DFT results

Formula  Symmetry  Case  Method  Remark  Result
ZnCd2BeSe4  R3m  -  DFT (PBEsol)  -  volume 23.7 Å³/atom
Ti5ZrO3  P31m  -  SevenNet-0 (machine-learned potential)  -  lowest optical phonon at the zone centre (negative if imaginary) 132.2 cm⁻¹
TiMg2GeO6  C2/m  -  DFT (PBEsol)  -  calculated band gap 2.29 eV
AuCu2La4Ge  Pmm2  -  DFT (PBEsol)  -  formation energy -0.46 eV/atom
Al2Ga4Sb3P3  P3m1  -  r2SCAN meta-GGA  -  density 4.445 g/cm³; mean distance to the nearest neighbour 2.460 Å; lattice constant a 4.094 Å; lattice constant c 20.36 Å; mean distance from the Sb site to its 4 nearest neighbours 2.602 Å
ZnCsAs  C2/m  -  r2SCAN meta-GGA  -  formation energy -0.56 eV/atom
Pb4SnTe5  R-3m  -2% biaxial strain in the (0001) plane  GFN1-xTB (tight binding)  without LO-TO splitting  highest zone-center phonon 199 cm-1
Ti2S  P-3m1  -  r2SCAN meta-GGA  -  elastic Debye temperature 486.7 K